TaNbVN3 [P3m1], C substituting for N (next to 3 Nb and 3 Ta), 16.7% C / r²SCAN (remark: doubtful: two programs disagree under PBEsol) / refractive index at 589 nm 4.432 / extinction coefficient at 589 nm 1.878 / extinction coefficient at 193 nm 2.392
Hf5TiN6 [P2/m], neutral hafnium vacancy defect (site 2 of 3), 24-atom simulation cell, with respect to the elemental phases / r²SCAN / defect formation energy 1.6 eV
FeCo4Ni(11-20) surface [P3m1], 6.1-Å-thick slab / HSE (remark: doubtful: the cells may differ in a second way, such as a distortion that only some of them made, so their differences needn't come from the stated change) / density of states within about 0.2 eV of the Fermi level 0.225 states/eV per atom / spin polarisation near the Fermi level -9.92 %
Zr3NbSi4C8 [Pm], neutral zirconium antisite on the silicon site (site 4 of 4), 32-atom simulation cell, with respect to the elemental phases / r2SCAN+SOC / defect formation energy -0.1 eV
BaZrAs2O8 [P-3], Sn substituting for As, 1 in 6 / DD-r2SCANH (remark: doubtful) / computed widest gap near the Fermi level 5.138 eV
YFe6Ga6 [Immm], neutral iron vacancy defect (site 1 of 2), simulation box of 26 atoms / GGA-PBEsol / density of states within about 0.4 eV of the Fermi level 0.650 states/eV per atom / spin polarisation near the Fermi level -21.40 % / net spin moment of the cell 18.56 μB / largest spin moment on one atom 1.915 μB
La2ScZrAs4 [P2/m], neutral La vacancy (site 2 of 2), 32-atom cell, from the pure elements / GGA-PBEsol / defect formation energy 4.8 eV
Fe2Pt2Ni3(100) surface [C2/m], 12.2-Å-thick slab / GGA-PBEsol / surface energy 2.6 J/m²
Pd8Ag [I4/mmm] / GGA-PBEsol / computed band gap 0.0 eV
W9Mo2Si16 [P1], small pair separation / HSE (remark: doubtful: it includes the strain energy of another functional's geometry) / interaction energy of the pair (negative for attraction) -2.206 eV
MnIrCoGe [F-43m], tin atom occupying a germanium lattice site, 25% Sn doping / HSE / density of states within about 0.4 eV of the Fermi level 0.265 states/eV per atom / spin polarisation near the Fermi level 23.59 % / net spin moment of the cell 21.09 μB / largest spin moment on one atom 3.983 μB
Ba2GaSnAs [P21/m], (010) surface, 4.6 Å film / WC / computed band gap 1.1 eV
CaLa2Zn [P4/mmm] / r²SCAN / lattice constant a 3.872 Å / lattice constant c 9.087 Å
PtSTe [Pm], selenium atom occupying a sulfur lattice site (site 3 of 4), 1-in-16 replacement / r2SCAN+D3(BJ) / density of states within about 0.4 eV of the Fermi level 0.307 states/eV per atom
Y6GaAs2 [P-62m], (10-10) surface, 20.3 Å film / r2SCAN+SOC / computed band gap 0.0 eV
Be6SeS5 [P31m] / HSE06+D3 / density 2.502 g/cm³ / mean distance to the nearest neighbour 2.088 Å / lattice constant a 6.011 Å / lattice constant c 6.222 Å / mean distance from Se to its 4 nearest neighbours 2.227 Å / mean distance from S to its 4 nearest neighbours 2.103 Å